When TaW₆ (#12) is calculated with r2SCAN, the average DOS within approximately ±0.2 eV of the Fermi level is 0.340 states/eV per atom.